PbCs<sub>2</sub>ClI<sub>3</sub> [Immm] was studied in PBEsol, where its electron effective mass equals 0.20 m0.
KTlI2 [R-3m] (at 8 GPa) was studied in GLLB-SC, where its electron effective mass equals 0.74 m0.